First-principles data

LDA predicts that PbCu3O4 (Pc) (remark: doubtful: it includes the strain energy of another functional's geometry) has a formation energy per atom of -0.72 eV atom⁻¹.

PBEsol predicts that Au3C6KN6Pt (P312, #149) (remark: doubtful: a missing or small moment may come from starting with too little spin, or none) has a formation energy per atom of 0.44 eV atom⁻¹.

MACE-MPA-0 (machine-learned potential) predicts that Co4Cr3Fe (I4/mmm, #139) has a formation energy per atom of 0.05 eV atom⁻¹.

LDA predicts that Cs2AgBr7 (I4/mmm) has a formation energy per atom of -1.25 eV atom⁻¹.

PBEsol gives Ag6CaSb2 (P4/mmm, #123) a formation energy per atom of -0.17 eV atom⁻¹.

SevenNet-0+D3(BJ) (machine-learned potential) gives FO3Sr2Y (P4/nmm, #129) a formation energy per atom of -3.27 eV atom⁻¹.

HSE06 gives Sc4ZrNi5 (P4/mmm) (remark: doubtful: it includes the strain energy of another functional's geometry) a formation energy per atom of -0.48 eV atom⁻¹.

LDA gives Bi3Sb2Se (Immm, #71) (remark: doubtful: it includes the strain energy of another functional's geometry) a formation energy per atom of -0.04 eV atom⁻¹.

PBEsol gives YTaGa (P4/nmm) a formation energy per atom of -0.38 eV atom⁻¹.

PET-OMat-S (machine-learned potential) predicts that Be2Ta (Fd-3m, #227) has a formation energy per atom of -0.22 eV atom⁻¹.

BEEF-vdW predicts that Ir6TaW (P-6m2, #187) has a formation energy per atom of -0.51 eV atom⁻¹.

BEEF-vdW predicts that NbRb3Te4 (I-43m, #217) has a formation energy per atom of -0.82 eV atom⁻¹.

LDA predicts that Ge2Ni2PdRh (P4mm, #99) (remark: doubtful: it includes the strain energy of another functional's geometry) has a formation energy per atom of -0.49 eV atom⁻¹.

r2SCAN gives CsRb3P2Br10 (Pmm2) a formation energy per atom of -1.31 eV atom⁻¹.

RPA@r2SCAN gives Hf2N4Zr3 (P-3m1, #164) a formation energy per atom of -1.65 eV atom⁻¹.

PBEsol predicts that Ca2Au4AgSn3 (P-4m2) has a formation energy per atom of -0.47 eV atom⁻¹.

RPA@r2SCAN predicts that C4HfSi3 (Amm2, #38) has a formation energy per atom of -0.11 eV atom⁻¹.

OFR2 predicts that ordered In2.5Al0.5N2As (P3m1, #156) (remark: doubtful: it includes the strain energy of another functional's geometry) has a formation energy per atom of -0.14 eV atom⁻¹.

r2SCAN predicts that CuHgInTe3 (Cm, #8) has a formation energy per atom of -0.31 eV atom⁻¹.

r2SCAN predicts that Cs3FeO4 (I4/mmm, #139) has a formation energy per atom of -1.39 eV atom⁻¹.

optPBE-vdW predicts that As2GaIn5Sb4 (Cm, #8) has a formation energy per atom of -0.13 eV atom⁻¹.

r2SCAN+D3(BJ) predicts that Ag12Ga3Sn (P4/mmm, #123) has a formation energy per atom of 0.02 eV atom⁻¹.

RPA@r2SCAN predicts that Au3Cu (I4/mmm) has a formation energy per atom of -0.04 eV atom⁻¹. Measurements on Au3Cu (phase not stated) find a formation enthalpy of -16.1 kJ/mol (298 K).

vdW-DF3-opt2 gives CHf2Rh6 (Fm-3m, #225) a formation energy per atom of -0.75 eV atom⁻¹.

PET-MAD-S 1.6 (machine-learned potential) predicts that Mg7PbS6Se2 (P3m1, #156) has a formation energy per atom of -1.45 eV atom⁻¹.

r2SCAN+rVV10 predicts that silicon monoselenide (SiSe) (F-43m, #216) has a formation energy per atom of 0.54 eV atom⁻¹.

HSE06 gives Ni7Pd2 (P-62m) (remark: doubtful: the cell isn't fully relaxed) a formation energy per atom of -0.04 eV atom⁻¹.

LDA predicts that ordered In0.5Ga0.25Al0.25Sb (R3m, #160) (remark: doubtful: it includes the strain energy of another functional's geometry) has a formation energy per atom of -0.10 eV atom⁻¹.

HSE06 predicts that Fe2Co3PtNi2 (Cmmm) (remark: doubtful: it includes the strain energy of another functional's geometry) has a formation energy per atom of -0.25 eV atom⁻¹.

MACE-MPA-0 (machine-learned potential) predicts that IrPtNiGa (P4/nmm) has a formation energy per atom of -0.29 eV atom⁻¹.

LDA gives AgAuO2Sn (C2/c, #15) (remark: doubtful: it relaxed to a cell whose proportions differ from the given one's by over 8%) a formation energy per atom of -0.76 eV atom⁻¹.

HSE06 gives Fe3Rh2PdNi6 (Pmm2) a formation energy per atom of -0.29 eV atom⁻¹.